IrRu3 (Pmmm, no. 47) by r2SCAN => density 15.02 g/cm³, mean distance to the nearest neighbour 2.664 Å, lattice constant a 2.683 Å, lattice constant b 3.803 Å, lattice constant c 5.370 Å, mean distance from the Ru site to its 12 nearest neighbours 2.684 Å
Rb2Na2ThO4 (C2/m) by SevenNet-l3i5 (machine-learned potential) => formation energy -2.11 eV per atom
CoNiCuGa2 (P3m1, no. 156) by HSE06 => calculated band gap 0.00 eV
ordered Ga1.5Al0.5NP (P3m1, no. 156), +1.5% strain along the [11-20] axis, no transverse cell relaxation by MS-PBEl => density of states within about 0.2 eV of the Fermi level 0.070 states/eV per atom
BaMnZnF6 (P312, no. 149) by TPSS => net magnetic moment 0.56 μB per atom
KAgC2 (P4/mmm, no. 123) by optB88-vdW => formation energy 0.23 eV per atom
AgAlTe2 (I-42d), +1.6% uniaxial strain along [110] by Hartree-Fock => calculated smallest direct gap 7.903 eV [experiment: unstrained AgAlTe2 (chalcopyrite, I-42d): band gap = 2.27 eV (direct)]
TiNiSi4 (C2/m, no. 12) by HSE06 => calculated band gap 0.00 eV
MgHg2Cd3S3Te3 (P31m) by PBEsol => transverse speed of sound in a polycrystal 1.513 km/s, elastic Debye temperature 165.0 K
HfRu2Si2 (I4/mmm) by PBEsol => volume 15.2 Å³ per atom
Sc2CF2 (P-3m1, no. 164) by r2SCAN => mean electron effective mass 0.65 electron masses
CaGa2As2 (R-3m, no. 166) by PBEsol => volume 22.6 Å³ per atom